Computed values

Compound	Symmetry	System	Theory	Remark	Result
Ag₄ZnIn₂	C2/m	-	r2SCAN+D3(BJ)-ATM	-	density of states within about 0.2 eV of the Fermi level 0.285 states/eV per atom
BiAs3S6	P21/m	Sb substituting for S (site 1 of 6), 1 in 24	rVV10	doubtful	substitution energy 0.98 eV
3R-gallium selenide	-	substitutional Mo on the Ga site (site 2 of 2), 1 out of 14	rVV10	doubtful	substitution energy 3.09 eV
vanadium dioxide	I4₁/amd	-	hybrid DFT (HSE06)	-	net magnetic moment 0.33 μB per atom
ordered WS₀.₂₅Te₁.₇₅	P3m1	neutral antisite S on the Te sublattice (site 1 of 7), pure-element reservoirs, 36-atom supercell	r2SCAN+rVV10	-	formation energy -1.22 eV
boron monoselenide	Fmm2	-	rVV10	doubtful	mean electron effective mass 0.37 electron masses
Ca3TaN3	Cmcm	(001) surface, 5.1 Å film	BLYP	-	ionization potential 2.28 eV
TiCu₂	Cmcm	(010) face, 9.0 Å thick	DFT (r2SCAN)	-	density of states within about 0.4 eV of the Fermi level 0.628 states/eV per atom
LaYBiTe	R3m	substitutional P on the Te site, 1 out of 7	DFT (r2SCAN)	-	density of states within about 0.4 eV of the Fermi level 0.413 states/eV per atom
Ta2Fe3Sn	P63/mmc	neutral Ta vacancy, 36-atom cell, from the pure elements	DFT (r2SCAN)	-	formation energy 2.87 eV
TiNb₂Mo₃	Cmm2	(100) face, 9.5 Å thick	DFT (r2SCAN)	-	work function 3.70 eV
HfZr₂C₃	P3̄m1	-	MACE-MPA-0 (machine-learned potential)	-	volume 13.0 Å³ per atom
Ce₂TeSeF₂	P4mm	-	DFT-PBEsol	-	net magnetic moment 0.33 μB per atom
HfAuN	R3̄m	-	DFT-PBEsol	-	lowest optical phonon at the zone centre (negative if imaginary) 62.65 cm⁻¹
A15 chromium	-	substitutional Zr impurity (12-fold site), 1 out of 32	DFT (r2SCAN)	-	lattice constant a 4.552 Å; mean distance from the doped site to its 12 nearest neighbours 2.655 Å; change in volume per atom 2.890 %
TiTaMo₃	Fmm2	(010) face, 9.1 Å thick	DFT (r2SCAN)	-	work function 4.65 eV